Computed values

1. Co6 Sn3 Ti1 Zr2 (Immm, No. 71): r2SCAN+rVV10 volume 14.7 Å³/atom
2. Al1 Mo1 Ni6 (P4/mmm, No. 123): DFT (r2SCAN) volume 11.3 Å³/atom
3. MgAg2SiSe4 (I-4): r2SCAN+rVV10 volume 24.7 Å³/atom
4. Se4 Tl3 V1 (I-43m, No. 217): DFT (r2SCAN) volume 29.9 Å³/atom